{"formula": "Ag3MoO3F3", "sg": "R3", "xc": "DFT-r2SCAN", "maximum energy harvesting figure of merit [GPa]": 1.3}